First-principles data

At the r2SCAN+D4 level, trigonal Si₂As₂Te₅ (#164) shows a total magnetic moment per atom of 0.00 μB/atom.